DFT results

| crystal | symmetry | system | theory | result |
|---|---|---|---|---|
| Ag$_{3}$PS$_{4}$ | P-43m | +1% biaxial strain in the (111) plane | PET-MAD-S 1.6 (machine-learned potential) | min. optical phonon freq. at Γ (imag. as negative) 22.88 cm⁻¹ |
| In$_{5}$Ni$_{6}$Sn | R32 | +2.25% shear strain between [0001] and [1-100] | r²SCAN | min. optical phonon freq. at Γ (imag. as negative) 65.06 cm⁻¹ |
| omega-phase Ti | - | +1.2% uniaxial strain along [1-100] | r²SCAN | min. optical phonon freq. at Γ (imag. as negative) 140.0 cm⁻¹ |
| Rb6OTe2 | P-3m1 | - | r²SCAN | min. optical phonon freq. at Γ (imag. as negative) 26.22 cm⁻¹; direction-averaged optical dielectric constant 3.706; isotropically averaged refractive index n(λ → ∞) 1.925 |